With rMS-RPBEl, we obtain for CaRhAs in P2$_{1}$3 an E$_{form}$ of -0.84 eV per atom.

Calculations on TaHf$_{2}$S$_{3}$Se$_{3}$ in Cm with mBEEF (remark: doubtful: it includes the strain energy of another functional's geometry) yield an E$_{form}$ of -1.28 eV per atom.

Calculations on FrAgCu$_{2}$S$_{2}$ in C2/c (P$\bar{1}$ ordering) with LAK (remark: doubtful: it includes the strain energy of another functional's geometry) yield an E$_{form}$ of -0.69 eV per atom.

With r2SCAN, we obtain for CoAuCu$_{4}$Sn$_{6}$ in P$\bar{3}$m1 an E$_{form}$ of 0.01 eV per atom.